Calculated properties

At the PBEsol level, HfV2NiSi2 (space group No. 166) shows a formation energy of -0.1 eV/atom. According to LDA, ordered NbMoSe0.5Te3.5 (space group No. 156) (remark: doubtful: it includes the strain energy of another functional's geometry) has a formation energy of -0.4 eV/atom. At the LAK level, Ta2Sn (space group No. 194) (remark: doubtful: it includes the strain energy of another functional's geometry) shows a formation energy of 0.3 eV/atom. At the r²SCAN level, NiPd3Ge4 (space group No. 6) shows a formation energy of -0.4 eV/atom. At the PBEsol level, Ag2HgGeS2Te2 (space group No. 40) shows a formation energy of -0.1 eV/atom. At the PBEsol level, cubic double perovskite Sr2AlTaO6 shows a formation energy of -3.2 eV/atom. At the PET-OMAD-S (machine-learned potential) level, Sr2CdAg4Ga3 (space group P-4m2) shows a formation energy of -0.3 eV/atom. At the PBEsol level, PdCo6Au2In3 (space group P3m1) shows a formation energy of 0.2 eV/atom. At the HSE06 level, W3BC3 (space group Imm2) shows a formation energy of 0.8 eV/atom. According to PBEsol, Sr2AuZn (space group No. 11) has a formation energy of -0.5 eV/atom. According to PET-OMat-S (machine-learned potential), ordered In0.6Ga0.4P0.8As0.2 (space group No. 119) has a formation energy of -0.3 eV/atom. According to PET-OMat-S (machine-learned potential), Ta7Fe (space group I4/mmm) has a formation energy of 0.0 eV/atom. At the PET-OMat-S (machine-learned potential) level, BaCu2P2 (space group No. 129) shows a formation energy of -0.5 eV/atom. According to r²SCAN, Co5RuCu (space group No. 107) (remark: doubtful: it includes the strain energy of another functional's geometry) has a formation energy of 0.1 eV/atom. According to LDA, ScAuGa (space group No. 187) has a formation energy of -0.8 eV/atom. At the PBEsol level, Sc2YAlN4 (space group No. 99) shows a formation energy of -1.7 eV/atom.